| crystal | system | functional | remark | bond dissociation energy D_0 [eV] |
|---|---|---|---|---|
| the gas-phase dissociation ZnFCl → ZnCl + F | - | ωB97M-V//ωB97X-D3(BJ) | not checked against measurements | 5.16 |
| gas-phase dissociation InBr3(py) → InBr2(py) + Br | py: pyridine | ωB97M-V//ωB97X-D3(BJ) | not checked against measurements | 3.44 |
| gas-phase dissociation ZnMe(SMe) → Zn(SMe) + CH3 | - | B2GP-PLYP-D3(BJ)//ωB97X-D3(BJ) | not checked against measurements | 3.03 |
| gas-phase dissociation Ru(allyl)2(CO) → Ru(allyl)(CO) + allyl | - | B2GP-PLYP-D3(BJ)//ωB97X-D3(BJ) | not checked against measurements | 3.12 |
| removal of H2O from gaseous AlH(OH2) to leave AlH | - | B2GP-PLYP-D3(BJ)//ωB97X-D3(BJ) | not checked against measurements; a structure keeps a stray imaginary mode | 0.35 |
| the gas-phase dissociation CFBrI2 → CFI2 + Br | - | CCSD(T)//ωB97X-D3(BJ) | not checked against measurements | 2.43 |
| gas-phase dissociation CF3C≡CH → CF3 + C2H | parent molecule: 3,3,3-trifluoropropyne | r²SCAN-D4//ωB97X-D3(BJ) | not checked against measurements | 5.10 |
| dissociation of gaseous BN into N and B atoms | parent molecule: boron mononitride | PBE0-D3(BJ)//ωB97X-D3(BJ) | not checked against measurements | 4.72 |
| unimolecular decomposition of CCl2I2(g) to CClI2(g) and Cl(g) | - | CCSD(T)//ωB97X-D3(BJ) | not checked against measurements | 2.81 |
| gas-phase dissociation Hf(OMe)4(PH3) → Hf(OMe)4 + PH3 | - | B2GP-PLYP-D3(BJ)//ωB97X-D3(BJ) | not checked against measurements | 0.17 |
| unimolecular decomposition of CF3CF2CHF2(g) to CHF2CFCF3(g) and F(g) | parent molecule: 1,1,1,2,2,3,3-heptafluoropropane | B2GP-PLYP-D3(BJ)//ωB97X-D3(BJ) | not checked against measurements | 4.87 |
| the gas-phase dissociation SnCl(OH) → Sn(OH) + Cl | - | r²SCAN-D4//ωB97X-D3(BJ) | not checked against measurements | 4.19 |
| gas-phase dissociation Ge(NHMe)(NEtMe) → Ge(NHMe) + NEtMe | - | PBE0-D3(BJ)//ωB97X-D3(BJ) | not checked against measurements | 2.90 |
| the gas-phase dissociation Si(SiMe3)Cl2 → Si(SiMe3)Cl + Cl | - | ωB97M-V//ωB97X-D3(BJ) | not checked against measurements | 3.67 |
| the gas-phase dissociation Mo(CO)4(OH2) → Mo(CO)3(OH2) + CO | - | PBE0-D3(BJ)//ωB97X-D3(BJ) | not checked against measurements | 1.65 |
| gas-phase dissociation SbH2Me → SbH2 + CH3 | - | ωB97M-V//ωB97X-D3(BJ) | not checked against measurements | 2.38 |